amorphous InGaZnO₄, O atom (of a hydroxyl; neighbours Ga at 1.89 Å (which has 4 O), Zn at 2.03 Å (4 O); H at 0.984 Å; 0.98 Å from the defect) at interstitial H (charge +1; as a hydroxyl; nearest metals Ga at 2.3 Å, Ga at 2.4 Å, Zn at 2.6 Å, Zn at 2.6 Å and Ga at 2.9 Å)
functional: r2SCAN with half a core hole
remark: such values missed their lab check; a learned potential made the glass
O K-edge XANES onset shift (same atom, with defect minus without): 1.84 eV
shift in the center of gravity of the O K-edge absorption relative to the same atom without the defect: 1.00 eV